Relaxed structures from a DFT study of an O vacancy near the interface of Al2O3 on In-terminated InAs(001)

They can include metastable forms and reference structures, such as a clean host or a free molecule. Learned potentials proposed many of the starting structures, and made any amorphous part.

A reaction's end (Al62As40H3In48O103, charge +1), relaxed in r2SCAN:
256
Lattice="12.2171 0 0 0 12.2171 0 -0.1269 -0.2775 28.9809" pbc="T T T"
In 3.307 5.406 0.029
In 2.675 0.145 0.342
In 6.314 8.754 0.511
In 11.928 9.021 0.516
In 6.169 2.922 0.607
In 8.961 6.128 0.55
In 9.214 11.834 0.612
As 1.384 4.181 1.444
As 4.448 7.31 1.626
As 1.449 10.553 1.791
As 10.727 1.313 1.9
As 4.395 1.461 1.863
As 7.416 10.589 1.993
As 7.565 4.546 2.073
As 10.626 7.405 2.087
In 0.077 5.789 3.244
In 3.006 8.945 3.207
In 2.862 3.001 3.332
In 9.166 2.92 3.365
In 5.924 6.025 3.448
In 9.055 9.028 3.427
In 5.891 12.135 3.441
In 0.027 12.048 3.45
As 1.499 7.432 4.793
As 1.49 1.411 4.936
As 7.56 1.403 4.858
As 4.429 4.44 4.916
As 10.71 4.408 4.886
As 7.514 7.517 4.93
As 4.44 10.476 4.868
As 10.627 10.545 4.912
In 6.028 2.917 6.4
In 9.094 5.944 6.35
In 12.157 8.944 6.36
In 6.026 9.047 6.444
In 2.986 12.052 6.42
In 9.069 12.076 6.405
In 12.148 2.882 6.46
In 2.971 5.999 6.451
As 4.522 1.369 7.938
As 10.586 1.375 7.947
As 7.566 4.445 7.921
As 10.594 7.456 7.913
As 1.438 10.517 7.903
As 1.445 4.442 7.95
As 4.552 7.482 7.964
As 7.541 10.58 7.964
In 2.998 2.927 9.445
In 9.055 8.99 9.435
In 3.05 9.072 9.413
In 12.12 12.045 9.428
In 9.079 2.922 9.464
In 6.038 5.922 9.513
In 12.076 5.905 9.462
In 6.044 12.11 9.522
As 1.51 7.46 10.796
As 1.411 1.416 10.937
As 10.584 10.532 10.944
As 7.549 1.465 11.038
As 7.569 7.462 11.022
As 4.499 10.59 11.034
As 4.51 4.377 11.052
As 10.614 4.359 11.067
In 0.049 9.003 12.276
In 2.85 5.915 12.431
In 9.087 -0.113 12.466
In 2.997 0.026 12.482
In 6 8.977 12.529
In -0.052 2.835 12.627
In 9.112 5.94 12.564
In 6.031 2.903 12.688
As 10.939 7.402 13.804
As 1.297 10.737 13.843
As 4.264 7.52 13.936
As 7.537 10.596 13.949
As 1.517 4.368 14.14
As 10.627 1.249 14.181
As 4.446 1.36 14.227
As 7.471 4.605 14.187
In 9.386 9.104 14.992
In 8.75 2.641 15.33
In 2.869 9.38 15.304
In 3.567 3.474 15.643
In -0.045 5.888 15.594
H 8.434 7.751 15.634
In 5.523 5.941 15.651
In 11.959 11.726 15.73
In 5.906 11.842 15.657
O 7.213 1.323 15.959
O 4.658 10.007 16.147
O 11.075 9.873 16.241
O 6.497 7.657 16.653
O 10.882 5.129 16.924
O 1.319 6.852 17.043
O 1.19 0.137 17.186
Al 5.14 8.631 17.169
O 4.141 7.144 17.298
O 8.536 9.829 17.317
O 2.436 2.719 17.357
O 8.928 2.681 17.4
O 1.835 9.697 17.45
Al 7.986 8.126 17.462
O 9.734 7.687 17.636
Al 7.294 1.326 17.709
O 11.482 1.865 17.766
Al 10.536 9.278 17.815
O 6.118 -0.031 17.895
Al 0.952 1.758 17.867
Al 9.753 5.958 17.886
Al 2.774 6.327 17.922
O 8.082 5.342 18.028
Al 1.167 8.261 18.119
Al 1.893 11.233 18.35
H 5.513 4.964 18.408
O 8.681 0.52 18.478
Al 8.221 3.725 18.598
O 5.569 9.55 18.591
Al 8.675 11.025 18.577
Al 10.024 1.778 18.7
O 6.704 2.738 18.698
O 10.442 10.769 18.794
O 11.874 8.567 18.931
Al 5.092 11.217 18.941
O 3.45 11.632 18.879
Al 2.899 3.152 19.004
O 2.615 4.933 19.053
O 7.484 7.797 19.177
O 2.373 7.528 19.259
O 5.594 5.036 19.372
O 1.559 2.155 19.589
O 9.999 5.938 19.633
Al 6.498 6.528 19.833
O 9.223 3.038 19.871
O 0.822 11.547 19.861
O 8.02 10.233 19.951
O 4.189 2.66 20.121
Al 5.826 3.314 20.087
Al 6.544 9.163 20.151
Al 11.228 11.535 20.155
O 10.684 0.973 20.302
O 0.214 6.208 20.37
O 5.279 7.719 20.353
O 11.547 3.411 20.524
Al 3.574 7.947 20.517
Al 11.131 5.046 20.597
Al 1.876 5.664 20.579
Al 11.605 7.888 20.571
O 5.546 10.808 20.72
Al 0.821 2.776 21.061
Al 9.126 6.57 21.075
O 9.877 8.148 21.087
O 7.477 6.049 21.22
O 3.025 9.461 21.198
Al 1.554 -0.046 21.402
Al 10.119 2.39 21.377
Al 8.9 9.754 21.438
O 6.673 3.619 21.537
O 3.082 6.55 21.486
O 10.602 10.548 21.51
O 3.302 0.121 21.63
O 1.715 4.202 21.606
O 5.913 1.208 21.697
Al 4.189 1.688 21.733
O 0.345 8.314 21.923
O 7.348 8.78 21.893
Al 4.123 10.7 21.901
O 10.125 5.404 22.017
O 0.848 1.399 22.131
O 8.801 1.643 22.3
Al 6.619 11.87 22.269
O 0.855 10.947 22.434
O 8.254 11.172 22.355
Al 1.705 9.369 22.473
Al 7.177 2.347 22.748
Al 7.013 5.107 22.697
O 3.635 2.802 22.93
O 11.038 2.997 22.99
O 5.239 5.154 22.997
Al 4.028 6.443 22.973
Al 11.44 10.76 23.083
O 4.858 7.925 23.171
O 5.377 11.017 23.156
Al 9.006 0.199 23.441
Al 1.662 4.513 23.421
O 0.307 5.611 23.416
Al 6.573 8.13 23.353
O 10.879 0.215 23.503
O 8.105 3.947 23.504
Al 10.801 4.94 23.643
O 3.028 10.408 23.563
Al 12.107 1.677 23.692
O 7.218 0.638 23.803
Al 0.131 7.468 23.821
O 1.868 8.222 23.765
O 7.297 6.556 23.892
Al 4.669 3.741 23.957
O 2.94 5.578 24.098
O 6.064 2.713 24.212
O 11.553 9.37 24.157
O 1.097 3.14 24.343
O 10.622 6.717 24.277
Al 4.253 11.322 24.436
O 6.615 9.04 24.934
O 8.962 11.316 24.93
O 4.413 0.678 25.089
Al 2.646 9.188 25.056
Al 8.376 3.622 25.191
O 0.63 0.905 25.266
Al 6.432 1.27 25.33
O 10.072 4.223 25.285
Al 7.505 10.455 25.501
O 4.468 4.421 25.612
Al 7.26 6.354 25.701
O 0.513 7.602 25.68
O 4.245 10.149 25.744
Al 3.62 6.014 25.813
O 3.509 7.818 25.8
O 8.146 2.016 25.914
Al 1.323 2.451 25.947
Al 12.003 9.272 25.9
Al 10.403 6.876 25.993
O 1.454 10.191 25.982
Al 5.172 8.458 26.086
O 7.239 4.601 26.169
O 6.441 11.711 26.172
O 5.643 6.758 26.265
O 8.685 7.084 26.398
O 11.397 10.899 26.427
Al 0.682 11.779 26.435
Al 9.715 11.159 26.544
Al 4.079 1.337 26.693
O 5.644 2.155 26.798
Al 5.663 3.941 26.786
O 2.75 2.337 26.851
Al 10.899 4.071 26.872
O 10.698 8.411 26.856
O 8.419 9.966 26.915
O 0.16 3.139 27.04
O 11.47 5.738 26.964
O 2.394 5.694 27.082
Al 0.838 6.632 27.133
Al 5.134 10.935 27.106
Al 8.719 1.766 27.61
O 9.539 0.214 27.683
Al 9.094 8.57 27.736
O 5.556 9.331 27.66
O 4.052 -0.106 27.772
O 10.021 2.921 27.891
O 0.946 0.35 28.014
H 9.286 5.146 28.035
O 5.06 4.239 28.415
O 0.94 7.608 28.525
In 11.929 2.046 28.828
O 7.578 1.51 28.878
O 7.989 7.694 28.854
O 10.004 9.724 28.935

A reaction's end (Al62As40H3In48O103, charge +1), relaxed in r2SCAN:
256
Lattice="12.2171 0 0 0 12.2171 0 -0.1269 -0.2775 28.9809" pbc="T T T"
In 3.269 5.439 0.029
In 2.667 0.179 0.336
In 8.965 6.119 0.542
In 6.31 8.735 0.507
In 11.936 9.043 0.502
In 6.148 2.971 0.608
In 9.214 11.833 0.632
As 1.4 4.161 1.455
As 4.466 7.292 1.643
As 1.481 10.553 1.777
As 10.744 1.294 1.923
As 4.419 1.457 1.864
As 7.43 10.567 2.004
As 7.586 4.54 2.091
As 10.664 7.384 2.058
In 0.119 5.788 3.235
In 3.047 8.95 3.198
In 2.904 2.996 3.338
In 9.196 2.918 3.372
In 9.099 9.01 3.403
In 5.934 12.136 3.438
In 5.959 6.011 3.47
In 0.069 12.031 3.456
As 1.564 7.416 4.782
As 1.551 1.385 4.937
As 7.62 1.378 4.862
As 4.489 4.408 4.936
As 10.772 4.392 4.876
As 7.583 7.494 4.931
As 4.501 10.458 4.861
As 10.687 10.504 4.91
In 0 2.867 6.449
In 6.108 2.89 6.413
In 9.181 5.929 6.35
In 3.04 5.991 6.445
In 0.027 8.923 6.356
In 6.098 9.032 6.431
In 3.065 12.032 6.416
In 9.146 12.053 6.396
As 4.628 1.311 7.948
As 10.673 1.349 7.936
As 1.544 4.405 7.936
As 7.677 4.406 7.918
As 10.728 7.401 7.915
As 1.532 10.493 7.905
As 4.638 7.46 7.959
As 7.634 10.541 7.953
In 3.108 2.893 9.419
In 9.194 8.964 9.386
In 3.149 9.052 9.416
In 0.011 12.039 9.415
In 9.191 2.891 9.478
In -0.009 5.846 9.487
In 6.138 5.883 9.478
In 6.174 12.068 9.541
As 1.65 7.412 10.816
As 1.501 1.428 10.931
As 7.739 7.396 10.945
As 10.691 10.521 10.91
As 4.654 4.304 11.015
As 7.702 1.404 11.059
As 10.777 4.275 11.096
As 4.621 10.54 11.06
In 0.13 8.97 12.214
In 3.11 0.056 12.435
In 3.082 5.898 12.41
In 9.305 -0.108 12.517
In 9.255 5.878 12.517
In 6.249 8.923 12.464
In 0.083 2.765 12.748
In 6.164 2.837 12.679
As 10.975 7.431 13.759
As 1.505 10.62 13.776
As 4.832 7.148 13.919
As 7.656 10.624 13.921
As 7.749 4.406 14.145
As 4.53 1.367 14.231
As 1.713 4.412 14.157
As 10.922 1.04 14.319
In 3.463 9.213 14.507
In 9.358 9.015 15.015
In 9.021 2.474 15.388
In 0.039 5.931 15.482
H 8.275 7.732 15.585
In 6.016 11.867 15.627
In 3.737 3.49 15.704
In 0.138 11.324 15.896
O 7.321 1.313 15.995
O 4.782 9.961 15.974
H 4.03 6.945 16.137
In 6.278 5.365 16.205
O 11.019 9.746 16.268
O 10.858 5.098 16.658
O 6.445 7.485 16.895
O 1.192 6.922 17.063
O 3.897 7.276 17.06
Al 5.18 8.674 17.092
O 1.276 0.31 17.251
O 2.474 2.885 17.388
O 8.507 9.767 17.417
O 8.973 2.7 17.454
O 1.41 9.963 17.468
O 8.014 5.246 17.62
Al 9.715 5.883 17.621
O 9.662 7.626 17.605
Al 7.929 8.084 17.641
Al 7.285 1.364 17.755
O 6.101 -0.006 17.895
Al 0.961 1.914 17.883
O 11.492 1.994 17.884
Al 10.446 9.249 17.858
Al 2.61 6.416 17.977
Al 1.045 8.407 18.057
Al 1.832 11.355 18.446
O 8.657 0.535 18.526
O 5.653 9.552 18.519
Al 8.217 3.773 18.604
Al 8.643 11.042 18.614
O 6.708 2.789 18.718
Al 10.012 1.807 18.761
O 10.409 10.781 18.816
Al 5.105 11.202 18.93
O 3.447 11.501 18.907
O 11.772 8.545 18.95
Al 2.917 3.285 19.05
O 2.495 5.052 19.114
O 2.378 7.764 19.132
O 5.508 5.11 19.352
O 9.754 5.708 19.395
O 7.509 7.655 19.36
O 1.576 2.265 19.608
O 9.152 3.046 19.922
O 0.77 11.63 19.941
Al 5.794 3.537 20.048
Al 6.247 6.516 19.951
O 7.959 10.229 19.97
O 4.202 2.719 20.128
Al 6.488 9.168 20.21
Al 11.177 11.552 20.194
O 0.081 6.218 20.294
O 5.143 7.84 20.317
O 10.611 0.981 20.366
O 11.494 3.445 20.515
Al 10.967 5.051 20.482
Al 3.437 8.031 20.528
Al 11.536 7.903 20.591
Al 1.71 5.646 20.665
O 5.486 10.76 20.721
Al 8.915 6.638 20.763
O 9.788 8.16 20.927
Al 0.753 2.797 21.068
O 2.886 9.513 21.243
O 7.337 6.094 21.278
Al 10.04 2.411 21.416
Al 8.859 9.748 21.446
Al 1.491 -0.023 21.497
O 2.93 6.619 21.457
O 10.559 10.53 21.536
O 3.249 0.129 21.626
O 5.88 1.102 21.647
O 6.66 3.603 21.58
Al 4.183 1.678 21.658
O 1.65 4.201 21.68
O 10.005 5.582 21.831
O 7.274 8.818 21.935
Al 4.037 10.702 21.914
O 0.267 8.31 21.952
O 0.784 1.437 22.161
Al 6.561 11.768 22.261
O 8.714 1.694 22.381
O 8.232 11.187 22.356
Al 1.604 9.388 22.54
O 0.774 10.972 22.514
Al 7.021 2.195 22.617
Al 7.005 5.165 22.752
O 5.168 5.193 22.941
Al 3.922 6.453 22.936
O 3.764 2.712 22.957
O 10.927 3.004 22.953
O 4.748 7.95 23.091
Al 11.349 10.783 23.13
O 5.312 10.954 23.153
O 0.083 5.666 23.345
Al 6.453 8.168 23.389
Al 8.924 0.22 23.48
O 10.791 0.24 23.526
O 8.42 4.383 23.53
Al 1.414 4.59 23.454
Al 10.348 5.005 23.563
O 2.969 10.435 23.609
Al 12.006 1.725 23.7
O 7.094 0.596 23.792
Al -0.028 7.463 23.8
O 1.766 8.246 23.831
Al 4.727 3.763 23.914
O 2.778 5.599 24.046
O 7.121 6.623 23.99
O 6.291 2.892 24.166
O 11.458 9.365 24.171
O 10.423 6.746 24.283
O 0.977 3.168 24.35
Al 4.234 11.328 24.458
O 6.514 9.091 24.967
O 8.89 11.336 24.956
O 4.456 0.71 25.053
Al 8.312 3.65 25.137
Al 2.643 9.194 25.071
O 0.584 0.91 25.258
Al 6.442 1.3 25.339
O 10.035 4.169 25.348
O 4.475 4.549 25.541
Al 7.448 10.466 25.552
Al 3.383 5.973 25.733
O 0.353 7.522 25.667
Al 7.267 6.413 25.786
O 3.548 7.768 25.756
O 4.182 10.172 25.793
O 8.139 2.017 25.883
Al 1.257 2.46 25.937
Al 11.961 9.267 25.904
Al 10.405 6.893 26.019
O 1.407 10.151 26.007
O 7.218 4.636 26.165
Al 5.168 8.453 26.206
O 6.413 11.746 26.219
O 11.357 10.918 26.396
Al 0.652 11.778 26.426
O 8.704 7.118 26.476
Al 4.063 1.408 26.634
O 5.795 6.876 26.577
Al 9.676 11.166 26.558
O 5.609 2.261 26.703
O 2.738 2.416 26.747
Al 5.629 4.054 26.777
Al 10.851 4.049 26.896
O 10.699 8.433 26.913
O 8.392 9.962 26.939
O 0.132 3.138 27.072
O 2.27 5.659 27.061
O 11.382 5.727 27.055
Al 5.084 10.996 27.133
Al 0.735 6.612 27.158
Al 8.691 1.78 27.599
O 4.012 -0.009 27.742
O 9.5 0.22 27.698
O 5.489 9.416 27.74
Al 9.089 8.573 27.764
O 10.005 2.902 27.95
O 0.941 0.361 27.996
H 9.127 5.078 28.025
O 5 4.256 28.408
O 0.951 7.634 28.501
O 7.504 1.543 28.822
In 11.898 2.035 28.839
O 8.026 7.726 28.938
O 10.014 9.754 28.949

A reaction's end (Al62As40H3In48O103, charge +1), relaxed in r2SCAN:
256
Lattice="12.2171 0 0 0 12.2171 0 -0.1269 -0.2775 28.9809" pbc="T T T"
In 3.272 5.428 0.017
In 2.677 0.17 0.33
In 8.959 6.121 0.532
In 6.304 8.729 0.495
In 11.938 9.039 0.493
In 6.156 2.957 0.594
In 9.206 11.841 0.624
As 1.385 4.161 1.441
As 4.449 7.295 1.632
As 1.471 10.555 1.778
As 10.738 1.307 1.907
As 4.413 1.459 1.862
As 7.412 10.571 1.991
As 7.573 4.541 2.084
As 10.652 7.385 2.054
In 0.093 5.776 3.227
In 3.02 8.938 3.195
In 2.873 2.989 3.323
In 9.174 2.91 3.36
In 9.069 9.005 3.385
In 0.039 12.032 3.439
In 5.91 12.126 3.434
In 5.934 6.01 3.45
As 1.527 7.407 4.786
As 1.509 1.387 4.932
As 7.587 1.379 4.861
As 4.447 4.418 4.913
As 10.737 4.388 4.877
As 7.545 7.497 4.925
As 4.466 10.455 4.862
As 10.649 10.508 4.89
In 9.136 5.925 6.338
In 12.185 8.918 6.335
In 6.048 2.897 6.38
In 3.003 5.978 6.446
In 6.051 9.022 6.433
In 3.007 12.021 6.405
In 9.101 12.038 6.386
In 12.166 2.856 6.451
As 4.56 1.328 7.918
As 10.615 1.331 7.942
As 1.498 4.391 7.94
As 7.6 4.416 7.897
As 10.655 7.42 7.91
As 1.464 10.481 7.893
As 4.57 7.471 7.971
As 7.596 10.527 7.957
In 3.02 2.847 9.434
In 9.087 2.873 9.436
In 12.173 5.886 9.441
In 9.12 8.946 9.433
In 3.058 9.05 9.432
In 12.15 11.998 9.419
In 6.103 5.918 9.475
In 6.094 12.07 9.481
As 1.564 7.426 10.863
As 1.467 1.314 10.958
As 7.602 1.378 11.035
As 4.582 4.319 10.973
As 10.678 4.314 10.976
As 7.623 7.436 11.02
As 10.649 10.479 10.964
As 4.531 10.599 11.015
In 0.088 8.965 12.35
In 3.051 5.895 12.4
In 12.148 2.753 12.537
In 9.204 5.871 12.482
In 6.037 9.001 12.479
In 9.142 12.028 12.492
In 3.009 -0.079 12.566
In 6.03 2.822 12.612
As 1.452 4.409 13.95
As 10.892 7.39 13.852
As 7.667 4.338 14.035
As 4.456 7.459 13.953
As 1.497 10.491 13.983
As 7.511 10.613 13.998
As 10.738 1.151 14.174
As 4.449 1.404 14.259
H 8.045 7.521 14.64
In 9.344 9.099 15.037
In 6.611 6.476 15.1
In 8.874 2.474 15.394
In 0.032 5.895 15.543
In 3.129 3.305 15.573
In 2.954 9.064 15.601
In 12.104 11.635 15.704
In 5.869 11.886 15.734
O 7.25 1.281 16.024
O 11.049 9.886 16.208
O 4.733 10.073 16.163
H 3.622 4.925 16.589
O 10.948 5.115 16.83
O 6.651 7.77 16.781
O 1.391 6.796 16.961
O 3.942 7.59 17.183
Al 5.256 8.739 17.195
O 1.191 0.07 17.257
O 9.632 7.702 17.342
O 2.371 2.61 17.391
O 8.934 2.671 17.433
O 8.579 9.844 17.399
O 1.731 9.617 17.511
Al 9.753 5.954 17.693
Al 2.95 6.222 17.748
Al 7.243 1.368 17.793
O 11.447 1.797 17.813
O 8.125 5.322 17.76
Al 7.971 8.215 17.804
Al 10.548 9.292 17.782
O 6.011 0.072 17.945
Al 0.909 1.673 17.97
Al 1.16 8.109 18.136
Al 1.86 11.138 18.418
Al 8.177 3.792 18.549
O 8.624 0.538 18.562
O 5.845 9.612 18.583
Al 9.984 1.807 18.748
O 6.687 2.808 18.726
Al 8.721 11.055 18.657
O 10.483 10.773 18.816
O 11.807 8.457 18.857
O 3.452 11.409 18.914
Al 2.892 3.147 19.015
O 2.574 4.897 19.002
Al 5.127 11.199 18.984
O 2.365 7.395 19.254
O 5.471 5.14 19.439
O 9.966 6.01 19.45
O 7.573 7.674 19.426
O 1.557 2.138 19.639
O 9.18 3.112 19.87
O 0.805 11.561 19.912
Al 6.305 6.509 19.973
O 8.048 10.212 19.995
O 4.206 2.653 20.103
Al 5.77 3.551 20.059
Al 11.217 11.571 20.198
O 10.618 0.996 20.346
O 0.178 6.209 20.309
O 5.215 7.862 20.328
Al 6.545 9.191 20.28
O 11.518 3.446 20.458
Al 11.051 5.08 20.478
Al 1.865 5.688 20.482
Al 3.498 7.947 20.519
Al 11.559 7.849 20.552
Al 8.986 6.665 20.84
O 5.529 10.768 20.764
O 9.843 8.196 21.01
Al 0.77 2.818 21.07
O 2.938 9.452 21.216
O 7.401 6.096 21.302
Al 10.061 2.449 21.386
Al 1.535 -0.024 21.455
O 3.045 6.547 21.482
Al 8.923 9.762 21.492
O 10.596 10.58 21.546
O 3.29 0.099 21.623
O 6.664 3.603 21.584
O 1.678 4.239 21.602
O 5.91 1.101 21.664
Al 4.21 1.659 21.658
O 10.057 5.546 21.841
O 0.281 8.319 21.909
Al 4.067 10.658 21.938
O 7.325 8.834 21.978
O 0.812 1.426 22.139
Al 6.587 11.775 22.286
O 8.748 1.711 22.364
O 8.262 11.202 22.367
Al 1.625 9.361 22.492
O 0.828 10.97 22.491
Al 7.049 2.205 22.619
Al 7.041 5.16 22.762
O 3.793 2.713 22.944
O 10.98 3.015 22.917
O 5.225 5.189 22.989
Al 3.984 6.441 22.96
O 4.796 7.947 23.128
Al 11.405 10.803 23.126
O 5.347 10.952 23.18
Al 1.458 4.605 23.381
O 0.097 5.654 23.379
Al 6.5 8.169 23.418
Al 8.964 0.237 23.475
O 10.832 0.255 23.534
O 8.443 4.361 23.53
Al 10.41 4.997 23.569
O 3.01 10.407 23.588
Al 12.052 1.731 23.676
O 7.137 0.61 23.802
Al -0.011 7.462 23.79
O 1.77 8.242 23.81
Al 4.75 3.753 23.922
O 2.808 5.594 24.043
O 7.175 6.627 24.007
O 6.309 2.881 24.183
O 11.483 9.377 24.16
O 1.032 3.175 24.304
O 10.439 6.757 24.281
Al 4.246 11.33 24.459
O 6.547 9.095 24.99
Al 2.66 9.183 25.047
O 8.917 11.351 24.959
O 4.466 0.712 25.058
Al 8.337 3.653 25.141
O 0.631 0.921 25.244
Al 6.469 1.307 25.345
O 10.067 4.162 25.338
O 4.487 4.541 25.553
Al 7.473 10.482 25.555
Al 3.387 5.963 25.727
O 0.367 7.534 25.668
Al 7.294 6.418 25.799
O 3.561 7.761 25.752
O 4.195 10.17 25.79
O 8.163 2.026 25.898
Al 1.296 2.484 25.901
Al 11.983 9.281 25.892
Al 10.43 6.913 26.016
O 1.432 10.159 25.986
O 7.241 4.639 26.173
Al 5.182 8.454 26.201
O 6.431 11.754 26.224
O 11.386 10.932 26.391
Al 0.683 11.789 26.408
O 8.732 7.126 26.492
Al 4.08 1.411 26.638
O 5.821 6.884 26.588
Al 9.705 11.18 26.554
O 5.63 2.259 26.72
O 2.758 2.423 26.751
Al 5.649 4.057 26.78
Al 10.883 4.054 26.882
O 10.72 8.455 26.915
O 8.417 9.982 26.946
O 0.159 3.139 27.042
O 2.277 5.658 27.06
O 11.393 5.737 27.056
Al 5.096 10.997 27.126
Al 0.749 6.618 27.157
Al 8.72 1.788 27.605
O 4.026 -0.009 27.745
O 9.534 0.231 27.701
O 5.493 9.418 27.739
Al 9.1 8.582 27.766
O 10.035 2.914 27.946
O 0.957 0.358 27.992
H 9.116 5.063 28.027
O 5.012 4.256 28.412
O 0.962 7.623 28.514
O 7.539 1.54 28.837
In 11.917 2.031 28.812
O 8.029 7.736 28.941
O 10.015 9.754 28.967
